Simulation summary

crystal  space group  system  theory  remark  ⁶⁹Ga isotropic hyperfine coupling [MHz]  dipolar hyperfine coupling T(⁶⁹Ga) (A∥ = A_iso + 2T) [MHz]
beta-Ga2O3  C2/m  Re on Ga's site, charge +2, spin 1, on the Ga site with 6 O at a mean 2.00 Å, about C1 symmetry, nucleus: Ga with 4 O at 1.81 to 1.90 Å, 3.42 Å from the atom with the most spin  DD-PBE0 on HSE06 geometries  the isotropic part lacks core polarization  16.1  1.64
wurtzite GaN  P63mc  Sn on Ga's site next to a vacancy of Ga, charge 0, spin 1, about Cs symmetry, nucleus: Ga with 4 N at 1.92 to 1.96 Å, 1.92 Å from the atom with the most spin, mean of 2 alike  DD-PBE0 on HSE06 geometries  the isotropic part lacks core polarization  -49.5  0.42